PBEsol+SOC gives Ni2Co5Cu (Cmmm) a net spin moment of 1.15 μB/atom.

PBEsol+SOC predicts that Co4PtTi (F-43m, cubic) has a net spin moment of 0.91 μB/atom.

TASK gives MnFePt3Ni3 (C2/m) a net spin moment of 1.34 μB/atom.

HISS predicts that CoNi8 (I4/mmm, tetragonal) has a net spin moment of 0.92 μB/atom.